At the B3LYP-D4/C-PCM with 12 explicit outer waters level, [Ga(C5H8NO2)(H2O)4]²⁺ dissolved in water (octahedral, singlet, ligand bound by 1 amine N and 1 carboxyl O; ligand, in any protonation state: L-prolinate) shows a mean bond length from Ga to the ligand's carboxyl O of 1.970 Å, a mean bond length from Ga to the ligand's amine N of 2.067 Å, a mean bond length from Ga to water of 2.010 Å, a number of hydrogen bonds donated to the outer waters of 8 and a number of hydrogen bonds accepted from the outer waters of 3.